Calculated properties

HfSi (Cmmm, orthorhombic), cell parameters taken from TiSi by DFT-PBEsol → bulk modulus 265 GPa